chromium sesquisulfide (R-3c)
functional: r²SCAN
avg. Bader vol. (Cr): 9.7 Å³
avg. Bader vol. (S): 22.0 Å³

CoTiLiSi (F-43m)
functional: r²SCAN
closest Li–Si contact distance: 2.47 Å
closest Li–Ti contact distance: 2.47 Å
closest Ti–Co contact distance: 2.47 Å

SrCuF4 (I41/a)
functional: r²SCAN+U
formation energy per atom: -3.0 eV/atom

NiCoTh2 (P2_1/m)
functional: r²SCAN
interband ε2 at 3 eV: 18
interband ε2 at 5 eV: 9.4

In2Pd2Ba7 (Cmmm)
functional: r²SCAN
unscreened free-electron (Drude) plasma energy: 2.12 eV
smallest principal value of unscreened ħω_p: 1.80 eV
lowest plasmon energy ħω_pl: 8.30 eV
−ε1/ε2 at 633 nm: 0.12
αs (opaque sample): 52 %
T_lum (film thickness 10 nm): 45 %

LaAsTe (Pnma)
functional: HSE
theoretical band gap: 0.4 eV

Zr3Co2Au3 (P-62m)
functional: r²SCAN
density of states at the Fermi level with spin-orbit coupling: 0.54 per eV per atom

VMn11Ga2Al2 (R-3m)
functional: r²SCAN
shear modulus G: 55.3 GPa
E: 139 GPa
Poisson's ratio ν: 0.25
theoretical density: 6.09 g/cm^3
bulk modulus of elasticity: 94.3 GPa
universal anisotropy index A^U: 3.2

Y2I2Cl (C2/m)
functional: r²SCAN+rVV10
electron band mass: 1.40 m0

Rh5Co (P4/mmm)
functional: r²SCAN
DOS(EF): 1.15 per eV per atom

Na3Ca(CO3)(PO4) (P21/m)
functional: r²SCAN
electron band mass: 0.65 m0

TiC5H5Cl3 (P2_1/m)
functional: r²SCAN+rVV10 shifted to the HSE06 gap
long-wavelength limit of the optical refractive index n∞: 1.86
electronic dielectric constant: 3.47
refractive index at 589 nm: 1.92
zero-frequency electronic birefringence Δn(0): 0.016
birefringence at 589 nm: 0.022
νd: 18

Ga3NaO2F6 (P-3m1)
functional: r²SCAN
formation energy per atom: -2.7 eV/atom

E-type Ho2Si2O7 (Pnma)
functional: r²SCAN
electron effective mass along the b axis: 0.43 m0
conduction-band effective mass along c: 0.47 m0
me*[100]: 0.48 m0

AlPd2Mg3La2 (Cm)
functional: r²SCAN
formation energy per atom: -0.6 eV/atom

IrBiLi2O6 (R3)
functional: r²SCAN
on-site magnetic moment m_Ir: 0.86 μ_B

Ti4Bi3 (I-43d)
functional: r²SCAN
DOS(EF): 0.53 per eV per atom

Zn2CuRu (P4/mmm)
functional: r²SCAN
incompressibility: 174 GPa

CuNi3La2Si4 (P-4m2)
functional: r²SCAN
CIE L*: 71
redness (a*): 1
yellowness (b*): 0.00
C*ab: 1

MgTiNb (P4/nmm)
functional: r²SCAN
interband ε2 at 3 eV: 18
interband ε2 at 5 eV: 9.3

copper iodate (P2_1/m)
functional: r²SCAN+rVV10
electric field gradient Vzz at Cu: -18.4 ×10²¹ V/m²
copper electric field gradient (EFG) asymmetry parameter: 0.08
absolute value of the nuclear quadrupole coupling constant of copper: 98.0 MHz
position of the highest-frequency peak in the copper NQR spectrum: 49.1 MHz

rubidium ozonide (P2_1/c)
functional: r²SCAN
mean atoms-in-molecules (AIM) charge on Rb: 0.89 e
mean atoms-in-molecules (AIM) charge on O: -0.30 e

Ga3PtNi4 (Pmma)
functional: r²SCAN
DOS(EF): 0.55 per eV per atom

RhFeSbO6 (P-31c)
functional: r²SCAN+U
absolute value of the nuclear quadrupole coupling constant of antimony: 68.1 MHz
position of the highest-frequency peak in the antimony NQR spectrum: 20.4 MHz
electric field gradient Vzz at O: -10.5 ×10²¹ V/m²
oxygen electric field gradient (EFG) asymmetry parameter: 0.01
absolute value of the nuclear quadrupole coupling constant of oxygen: 6.50 MHz
position of the highest-frequency peak in the oxygen NQR spectrum: 1.95 MHz